cubic boron nitride (BN) in F-43m, complex of a C substitutional on N and a N vacancy, charge -1, spin 1/2, about Cs symmetry, nucleus: B with 3 N at 1.53 to 1.60 Å, with the most spin by PBEsol on HSE06 geometries -> isotropic ¹¹B hyperfine coupling a 161 MHz, axial ¹¹B hyperfine coupling b (A∥ = a + 2b) 17.9 MHz, net spin on the atom (in its Voronoi cell) 0.259 electrons